Simulation summary

At the PBEsol+DMFT level, MnV2Co6Ge3 (space group Immm) shows a highest long-lived on-site d-electron moment in the paramagnetic (PM) phase of 3.527 Bohr magnetons and a maximum short-time (τ = 0) d-shell moment of 3.680 Bohr magnetons.

According to PBEsol, the (1 0 0) facet of BaMoFeP2 (space group I-4m2, #119) (5.8 Å film) has an electronic DOS in a window of about ±0.2 eV centered on the Fermi energy of 0.841 states/eV per atom, a spin polarization around the Fermi energy of -25.98 % and a highest spin moment of any atom of 2.153 Bohr magnetons.

At the r²SCAN level, neutral interstitial oxygen in MgYPd5P2 (space group P4/mmm, #123) (36-atom cell) shows a max. displacement of host atoms of 0.388 Å.

At the r²SCAN level, the (1 1 0) facet of Ag2CuAl (space group P4mm, #99) (8.5 Å film) shows an E_vac − EF of 4.42 eV.

At the rVV10 level, a neutral mercury-on-sulfur antisite defect (next to 2 Hg) in CdHg5S6 (space group P1, #1) (24-atom cell, from the pure elements) shows an E_form of 1.73 eV.

At the PBEsol level, the (11-20) facet of AlGaN2 (space group P3m1, #156) (6.3 Å film) shows a calculated band-gap energy of 2.25 eV.

At the r²SCAN level, the (0001) surface of RhCu2 (space group P-3m1) (18.8 Å film) shows an electronic DOS in a window of about ±0.2 eV centered on the Fermi energy of 0.846 states/eV per atom.

At the PBEsol level, Co3RhAs4S4 (space group R3, #146) shows a threshold energy for strong absorption (10 per micrometer) of 1.335 eV, a R at 589 nm of 53.74 %, an index of refraction at 589 nm of 5.101, an absorption index k at 589 nm of 2.624, an index of refraction at 193 nm of 1.246 and an absorption index k at 193 nm of 1.991.

According to LDA, Sc2In3AlN6 (space group Pmm2) has a calculated largest energy gap near the Fermi level of 0.873 eV and a calculated E_LUMO − E_HOMO of 0.873 eV.

At the r²SCAN+rVV10 level, In3AsS3 (space group Cm, #8) shows a calculated smallest direct gap of 0.814 eV.

At the HSE06 level, a neutral aluminum self-interstitial in Zn3Al2Sn3N8 (space group P-4, #81) (32-atom cell, from the pure elements) (remark: doubtful: it includes the strain energy of another functional's geometry) shows an E_form of 3.68 eV.

According to r²SCAN+D3(BJ), Te substituting for S (site 2 of 3) in V2Pt2S3Se5 (space group Cm) (1 in 6) has an a of 24.19 Å, a unit-cell edge length b of 3.567 Å, a unit-cell parameter c of 5.880 Å, a mean dopant–neighbour distance over the 3 closest atoms of 2.641 Å and a volume change per atom of 3.094 %.

According to N12-SX, chlorine incorporated on the fluorine sublattice (2-fold site) in a sheet of PtOF2 (1 in 16) has a calculated largest energy gap near the Fermi level of 2.420 eV and a calculated E_LUMO − E_HOMO of 2.420 eV.

According to r²SCAN+D3(BJ)-ATM, platinum incorporated on the palladium sublattice in RhPd2Cu9 (space group P4/mmm, #123) (1 in 8) has an electronic DOS in a window of about ±0.4 eV centered on the Fermi energy of 0.551 states/eV per atom.

According to r²SCAN, Nb4B2SnP (space group P-6m2) has an a of 3.321 Å and a unit-cell parameter c of 12.81 Å.

According to r²SCAN, a neutral missing titanium atom (site 2 of 3) in Ti3Mo4RuN8 (space group Cm, #8) (32-atom cell) has a mean outward relaxation of the nearest neighbours around the defect of 0.059 Å and a max. displacement of host atoms of 0.168 Å.

According to r²SCAN, Cu substituting for Au in Sr2Au2Bi (space group P4/mbm) (1 in 12) has an a of 8.159 Å, a unit-cell parameter c of 4.297 Å, a mean dopant–nearest-neighbour distance of 2.566 Å and a volume change per atom of -0.220 %.

According to PBEsol, zirconium incorporated on the titanium sublattice in ScTi2Al4 (space group I4/mmm, #139) (1 in 8) has a substitutional energy of 0.22 eV.

At the LDA level, neutral interstitial copper in YSc2AlO6 (space group R3, #146) (40-atom cell) shows a net μ_spin per cell of 1 Bohr magnetons and a highest spin moment of any atom of 0.171 Bohr magnetons.

According to r²SCAN+rVV10, the (1 0 0) facet of LiAgMoO4 (space group I-4, #82) (12.6 Å film) has an EA of 3.97 eV.

At the PBEsol level, Ag substituting for Au (site 3 of 4) in Pd3Au8 (space group C2/m) (1 in 24) shows a substitutional energy of -0.04 eV.

At the r²SCAN level, the (1 0 0) facet of TiSnSb (space group Fddd, #70) (8.2 Å film) shows a surface energy σ of 1.10 J/m2.

At the B3LYP+SOC level, a neutral Se vacancy (next to 1 Hg and 3 Zn) in HgZnSe2 (space group Pmn21) (32-atom cell) shows a calculated largest energy gap near the Fermi level of 1.543 eV and a calculated E_LUMO − E_HOMO of 1.543 eV.

At the PBEsol+D3(BJ) level, Cd4TeS2Se (space group Cm, #8) shows a volume of 27.3 Å³/atom.